Simulation summary

We ran PET-OMat-S (machine-learned potential) on the Pt-Cu-Ga compound PtCuGa2 (No. 119) and found that its ΔE_f is -0.33 eV atom⁻¹.